Computed values

Ni2AgCuIn2 (P3m1) by DFT-r2SCAN -> formation energy from the elements 0.02 eV/atom
GaBNP (C2/m) by SevenNet-l3i5+D3(BJ) (machine-learned potential) -> formation energy from the elements -0.34 eV/atom
Li9SbAs2 (Immm) by RPA@r2SCAN -> formation energy from the elements -0.77 eV/atom
Ag3SiTe4 (I-42m) by DFT-r2SCAN -> formation energy from the elements -0.09 eV/atom
Mn2FeSn (F-43m) by PET-OMat-S (machine-learned potential) -> formation energy from the elements 0.10 eV/atom
SnPb2P2Se6 (P3) by DFT-PBEsol -> formation energy from the elements -0.24 eV/atom
LaZnSi (I-4m2) by DFT-PBEsol -> formation energy from the elements -0.65 eV/atom
Cs2AgCoI5Cl (Cm) by rSCAN (remark: doubtful: it includes the strain energy of another functional's geometry) -> formation energy from the elements -1.01 eV/atom
B4Si4Ge4As3P (P2) by PET-OMat-S (machine-learned potential) -> formation energy from the elements -0.01 eV/atom
MgCu3Ga2 (P6_3/mmc) by DFT-PBEsol -> formation energy from the elements -0.13 eV/atom
Y2RhSn (P21/m) by optB88-vdW (remark: doubtful: it includes the strain energy of another functional's geometry) -> formation energy from the elements -0.80 eV/atom
Cd2Hg2Mg5ZnSe10 (Pm) by vdW-DF3-opt2 (remark: doubtful: it includes the strain energy of another functional's geometry) -> formation energy from the elements -0.88 eV/atom
V5Si (Cmmm) by r2SCAN+D3(BJ) -> formation energy from the elements -0.30 eV/atom
SrZn2Ge2 (P4/nmm) by DFT-PBEsol -> formation energy from the elements -0.40 eV/atom
V4InC2Sb (P-6m2) by DFT-PBEsol -> formation energy from the elements -0.39 eV/atom
Cr8Ru (I4/mmm) by DFT-PBEsol -> formation energy from the elements 0.05 eV/atom
SrPtAuSn2 (P4/nmm) by BLYP (remark: doubtful: it includes the strain energy of another functional's geometry) -> formation energy from the elements -0.60 eV/atom
CuAgIrBr6 (R3) by SevenNet-0 (machine-learned potential) (remark: doubtful: it includes the strain energy of another functional's geometry) -> formation energy from the elements -0.40 eV/atom
AuCu3Al2 (I4_1/amd) by DFT-PBEsol -> formation energy from the elements -0.25 eV/atom
W2Ru2Cu3Ni (Fmmm) by PET-OMat-S (machine-learned potential) -> formation energy from the elements 0.21 eV/atom
Hg4Po3Te (Pm-3m) by OFR2 -> formation energy from the elements -0.01 eV/atom
ScAsS (P4/nmm) by DFT (LDA) (remark: doubtful: it includes the strain energy of another functional's geometry) -> formation energy from the elements -1.54 eV/atom
Gd2S3-type scandium oxide by r2SCAN+rVV10 -> formation energy from the elements -3.80 eV/atom; vs measured: Sc2O3 (Ia-3): formation enthalpy -1909.9 kJ/mol, or -3.959 eV/atom (298 K)
MgSb2 (Cmce) by SOGGA (remark: doubtful: it includes the strain energy of another functional's geometry) -> formation energy from the elements -0.09 eV/atom
NiAs-type magnesium selenide (P6_3/mmc) by MS2 (remark: doubtful: it includes the strain energy of another functional's geometry) -> formation energy from the elements -1.35 eV/atom; vs measured: MgSe (phase not stated): formation enthalpy -65.2 kcal/mol, or -1.41 eV/atom (298 K)
HfPtPd2 (P4/mmm) by PET-MAD-S 1.6 (machine-learned potential) -> formation energy from the elements -0.98 eV/atom
Rb3Na6Sb2AsO12 (I222) by MACE-MPA-0 (machine-learned potential) -> formation energy from the elements -1.76 eV/atom
Cs2PtF4BrCl (I4mm) by DFT (LDA) (remark: doubtful: it includes the strain energy of another functional's geometry) -> formation energy from the elements -2.01 eV/atom
Ge3C2 (Imm2) by AM05 (remark: doubtful: it includes the strain energy of another functional's geometry) -> formation energy from the elements 0.49 eV/atom
NaSr3PbB3N6 (R-3m) by WC (remark: doubtful: it includes the strain energy of another functional's geometry) -> formation energy from the elements -0.89 eV/atom
V3Al (Fm-3m) by DFT-HSE06 (remark: doubtful: it includes the strain energy of another functional's geometry) -> formation energy from the elements -0.19 eV/atom
KGa (Pnma) by OFR2 (remark: doubtful: it includes the strain energy of another functional's geometry) -> formation energy from the elements -0.07 eV/atom